[WC] monoclinic ordered Lu₂S₂Te₀.₅Se₀.₅ in C2/m: mean atomic volume = 26.0 Å³ per atom
[HSEsol] tetragonal ordered InP₀.₄Sb₀.₆ in I4̄m2: CBM effective mass = 0.03 m0
[r²SCAN] cubic RuPt₃ in Pm3̄m: polycrystalline shear wave velocity = 2.429 km/s, Debye temperature (elastic) = 329.6 K
[r2SCAN+D3(BJ)] beta-BaHfP₂O₈: lowest Γ-point phonon frequency excluding acoustic modes (imaginary reported as negative) = -74.37 cm^-1, ⟨ε∞⟩ = 2.869, directionally averaged long-wavelength refractive index = 1.694, optical birefringence (extraordinary minus ordinary) = 0.003
[r²SCAN] tetragonal TaRhNi₂ in P4/mmm: C13 = 182.9 GPa, C33 = 361.6 GPa, C44 = 151.1 GPa, Hill-averaged Poisson ratio = 0.292, longitudinal wave speed cL in a polycrystal = 5.685 km/s, polycrystalline shear wave velocity = 3.079 km/s
[SOGGA] Hg2Be4S3Se3 in P3m1: CBM effective mass = 0.20 m0
[r²SCAN] orthorhombic WCo in Pmma: cell length a = 4.263 Å, b-axis lattice constant = 2.641 Å, c-axis lattice parameter = 4.552 Å, calculated density = 15.73 g cm⁻³, ⟨dNN⟩ = 2.574 Å, shortest W–X distance (X in the first shell) = 2.574 Å
[r2SCAN+D3(BJ)-ATM] cubic Ca₃PBr₃ in Pm3̄m (remark: without LO-TO splitting): ω_max(Γ) = 234 cm^-1